First-principles data

We ran DFT (PBEsol) on MgCdSe2 in P-4m2, No. 115 (+1.5% biaxial strain parallel to (100), zero out-of-plane strain) (remark: without LO-TO splitting) and found that its highest-frequency Γ mode without LO–TO splitting is 300 1/cm.